Ga₂Al₃BN₆ [R3], neutral B vacancy defect, 48-atom cell
functional: PBEsol+SOC
net spin moment of the cell: 3 μB
largest spin moment on one atom: 0.425 μB
largest orbital moment on one atom, in size: 0.000 μB

Ge2N2O [Cm], Ir substituting for Ge, 1 in 12
functional: r2SCAN meta-GGA
net spin moment of the cell: 1 μB
largest spin moment on one atom: 0.424 μB

w-boron nitride, Cu dopant on a B site, 1 in 24
functional: PBEsol+SOC
net spin moment of the cell: 1.999 μB
largest spin moment on one atom: 0.703 μB
largest orbital moment on one atom, in size: 0.080 μB

NbSnS₂Se₂ [P-3m1], vanadium dopant on a Sn site, 1 in 4
functional: HSEsol
remark: doubtful
net spin moment of the cell: 2.8 μB

ordered Hf₀.₅Zr₀.₂₅Ti₀.₂₅S₂ [P3m1], neutral S vacancy defect (site 6 of 8), 36-atom cell
functional: DFT-LDA
remark: doubtful: the moment doesn't fit the electron count, so bands are partly filled on this k-mesh
net spin moment of the cell: 1.817 μB
largest spin moment on one atom: 0.487 μB

Mg3BN3 [P4/mmm], Li substituting for Mg (4-fold site), 1 in 24
functional: optB86b-vdW
remark: doubtful
net spin moment of the cell: 0.110 μB
largest spin moment on one atom: 0.012 μB

Zr₂TiGeO₈ [C222], Nb dopant on a Ti site, 1 in 4
functional: BEEF-vdW
net spin moment of the cell: 0.999 μB
largest spin moment on one atom: 0.303 μB

tetragonal strontium hafnate, C dopant on an O site (6-fold site), 1 in 18
functional: r2SCAN meta-GGA
net spin moment of the cell: 2 μB
largest spin moment on one atom: 1.146 μB

Zn2SSe [Pmm2], neutral Zn-on-S antisite (site 1 of 3), 24-atom cell
functional: PBEsol+D3(BJ)
net spin moment of the cell: 0.000 μB
largest spin moment on one atom: 0.000 μB

Na₂NiO₂ [Cmc2₁], neutral Ni vacancy defect, 30-atom cell
functional: r2SCAN meta-GGA
net spin moment of the cell: 2 μB
largest spin moment on one atom: 0.551 μB

triclinic CaGe₂O₅, Cu dopant on a Ge site (site 3 of 3), 1 in 8
functional: r2SCAN+D3(BJ)
net spin moment of the cell: 3 μB
largest spin moment on one atom: 1.010 μB

Rb₂MnCl₆ [Fm-3m], O dopant on a Cl site, 1 in 24
functional: vdW-DF-cx
net spin moment of the cell: 11 μB
largest spin moment on one atom: 2.858 μB

silicon diselenide (SiSe₂) [P2₁/c], Pd dopant on a Si site (site 2 of 2), 1 in 8
functional: rVV10
remark: doubtful
net spin moment of the cell: 0.125 μB
largest spin moment on one atom: 0.045 μB

MgHN [Ama2], C substituting for N, 1 in 16
functional: DFT-LDA
net spin moment of the cell: 1 μB
largest spin moment on one atom: 0.603 μB

LaAuOS [Cmme], neutral O vacancy defect, 32-atom cell
functional: r2SCAN meta-GGA
remark: doubtful: the moment doesn't fit the electron count, so bands are partly filled on this k-mesh
net spin moment of the cell: 0.673 μB
largest spin moment on one atom: 0.036 μB

titanium dibromide (TiBr₂), vanadium dopant on a Ti site in a sheet, 25% V
functional: TASK
remark: doubtful: the cells may be in different spin or electronic states, so their differences needn't come from the stated change
net spin moment of the cell: 3 μB
largest spin moment on one atom: 2.624 μB

In5AlP4Sb2 [Pmm2], neutral Sb-on-In antisite (next to 2 P and 2 Sb), 24-atom cell
functional: r2SCAN+D3(BJ)
net spin moment of the cell: 0.000 μB
largest spin moment on one atom: 0.000 μB

ZrMn₆GaSn₅ [P-6m2], neutral Sn vacancy defect (site 1 of 4), 39-atom cell
functional: r2SCAN+rVV10
remark: doubtful
net spin moment of the cell: 61.97 μB

Ba2SnTiO6 [Fm-3m], P substituting for O, 4.17% P
functional: PBEsol+SOC
net spin moment of the cell: 0.999 μB
largest spin moment on one atom: 0.309 μB
largest orbital moment on one atom, in size: 0.004 μB

CaAsN [P21/m], neutral As vacancy, 48-atom cell
functional: PBEsol+D3(BJ)
remark: doubtful: the moment doesn't fit the electron count, so bands are partly filled on this k-mesh
net spin moment of the cell: 0.665 μB
largest spin moment on one atom: 0.156 μB

PdNiF₆ [R-3], Co dopant on a Ni site, 1 in 4
functional: DFT-LDA
net spin moment of the cell: 9 μB
largest spin moment on one atom: 2.635 μB

Ga₄Al₂PAs₅ [R3], neutral antisite Ga on the P sublattice, 48-atom cell
functional: r2SCAN meta-GGA
remark: doubtful: the moment doesn't fit the electron count, so bands are partly filled on this k-mesh
net spin moment of the cell: 1.5 μB
largest spin moment on one atom: 0.172 μB

AcCd2BiO6 [R3], Ag substituting for Cd (site 2 of 2), 1 in 6
functional: r2SCAN meta-GGA
net spin moment of the cell: 1 μB
largest spin moment on one atom: 0.392 μB

PdCuGaO₄ [Imma], Co dopant on a Pd site, 1 in 4
functional: DFT (PBEsol)
net spin moment of the cell: 0.995 μB
largest spin moment on one atom: 0.238 μB